{"compound": "rhombohedral ordered ZnS0.5Te0.5", "space_group": "R3m", "system": "applied [0001]–[1-100] shear of +3.6%", "method": "r2SCAN+rVV10", "strain-induced change in total energy [meV/atom]": 2.385, "tangential stress [GPa]": 0.907}
{"compound": "tetragonal F6Li2NaZn", "space_group": "I4/m", "method": "HSE06", "remark": "doubtful: the average over energy may be far from the value at the Fermi level itself, and can even change the other way", "DOS within ~0.2 eV of E_F [states/eV per atom]": 0.495}
{"compound": "hexagonal NbNi3", "space_group": "P63/mmc", "method": "MACE-MPA-0 (machine-learned potential)", "arithmetic mean of the Voigt and Reuss shear moduli [GPa]": 95.87, "Young's modulus (Voigt–Reuss–Hill average) [GPa]": 252.0, "c11 [GPa]": 366.4, "c12 [GPa]": 171.1, "c13 [GPa]": 150.5, "c33 [GPa]": 356.1}
{"compound": "monoclinic Ag2Al2SSe3", "space_group": "C2", "method": "MS2", "E_f [eV atom⁻¹]": -0.7}
{"compound": "B2PAs", "space_group": "P-4m2", "system": "at 4 GPa", "method": "PET-MAD-S 1.6 (machine-learned potential)", "average volume per atom [Å³/atom]": 12}
{"compound": "rhombohedral CaO6PbSrZr", "space_group": "R3", "method": "HSE06", "calculated bandgap energy [eV]": 3.9}
{"compound": "tetragonal AsO5V", "space_group": "P4/nmm", "method": "rVV10", "calculated bandgap energy [eV]": 1.5}
{"compound": "tetragonal ordered Sc0.2In0.8N", "space_group": "I4/m", "method": "TASK", "hole effective mass (harmonic mean over directions) [m_e]": 0.540}